r²SCAN+rVV10 run on FeRhSe2 (P-4m2) finished: bulk modulus = 42 GPa
r²SCAN+rVV10 run on Cu2As2Se5 (C2/m) finished: bulk modulus = 32 GPa
r²SCAN+rVV10 run on C₁₈H₂₄Au₂Cl₂N₈P₂ (No. 2) finished: bulk modulus = 12 GPa
r²SCAN+U run on MgCoRuO₆ (No. 163) finished: bulk modulus = 141 GPa
r2SCAN run on TaCu₅Zn₄ (No. 123) finished: bulk modulus = 146 GPa
r2SCAN run on ScV₂Al₄ (No. 139) finished: bulk modulus = 109 GPa
r2SCAN run on Sc₂Si (No. 62) finished: bulk modulus = 84 GPa
r2SCAN run on Ca3Au (Pnma) finished: bulk modulus = 27 GPa
r2SCAN run on Mo2CuGa5 (P-4m2) finished: bulk modulus = 160 GPa
r²SCAN+rVV10 run on Ba3Ta2S8 (P2/m) finished: bulk modulus = 48 GPa
r2SCAN run on MgMoFe4 (F-43m) finished: bulk modulus = 138 GPa
r2SCAN run on Yb₃Ir₃Ga₈ (No. 71) finished: bulk modulus = 97 GPa
r2SCAN run on MnIr2Al4 (R-3m) finished: bulk modulus = 168 GPa
r2SCAN run on LuNbN2 (P63/mmc) finished: bulk modulus = 261 GPa
r²SCAN+rVV10 run on BaIn₂P₂ (No. 11) finished: bulk modulus = 47 GPa
r2SCAN run on Mn2Pd4GaSb (R-3m) finished: bulk modulus = 137 GPa
r²SCAN+rVV10 run on C12H18Cu4I4N4 (P-1) finished: bulk modulus = 20 GPa
r2SCAN run on AlTi4S8 (F-43m) finished: bulk modulus = 71 GPa
r2SCAN run on CsB₅O₈ (No. 62) finished: bulk modulus = 51 GPa
r2SCAN run on Mg₂HfAl₅ (No. 139) finished: bulk modulus = 84 GPa
r2SCAN run on MgPdZn2 (I4/mmm) finished: bulk modulus = 106 GPa
r2SCAN run on MgTeO₄ (No. 30) finished: bulk modulus = 148 GPa
r2SCAN run on CoPS (No. 31) finished: bulk modulus = 158 GPa
r2SCAN run on ScPt5Si (P4/mmm) finished: bulk modulus = 223 GPa